Within PBEsol ΔSCF on r2SCAN+rVV10 geometries, a Cl atom (bonded to Zr, and to Hf of the surface; one of 2 alike) of intact adsorbed ZrCl4 on fluorine-terminated m-HfO2(001) with a bridging F density of 7.6 nm⁻² (areal coverage of 0.95 per square nanometer) (remark: its lab check passed, but had no case like this; one of several forms of this termination; the surface is metastable, as it has a lower form) is found to have a core-level Cl 2p3/2 binding energy (from the vacuum level of the adsorbate-free surface, calibrated to one measured line) of 204.68 eV.
A Cl atom (bonded to Zr; one of 2 alike) of intact adsorbed ZrCl4 on clean (110) surface of GaAs (areal coverage of 0.74 per square nanometer) was studied in r2SCAN ΔSCF on r2SCAN+rVV10 geometries (remark: its lab check passed, but had no case like this), where its core-level Cl 2p3/2 binding energy (from the vacuum level of the adsorbate-free surface, calibrated to one measured line) equals 203.71 eV.
Within r2SCAN ΔSCF on r2SCAN+rVV10 geometries, a Cl atom (bonded to Si, and to Ga of the surface; Cl-Si 2.48 Å, Cl-surface Ga 2.31 Å) of intact adsorbed Si2Cl6 on clean (10-10) surface of GaN (areal coverage of 1.01 per square nanometer) (remark: its lab check passed, but had no case like this; partly dissociated, with a bond stretched by over 18%; at best metastable, as a reacted form is lower) is found to have a core-level Cl 2p3/2 binding energy (from the vacuum level of the adsorbate-free surface, calibrated to one measured line) of 204.03 eV.
A Cl atom (bonded to Si, and to Mo of the surface; one of 2 alike) of intact adsorbed SiCl2 on clean Mo(110) (areal coverage of 0.89 per square nanometer) was studied in PBEsol ΔSCF on r2SCAN+rVV10 geometries (remark: its lab check passed, but had no case like this; at best metastable, as a reacted form is lower), where its core-level Cl 2p3/2 binding energy (from the Fermi level, calibrated to one measured line) equals 198.94 eV.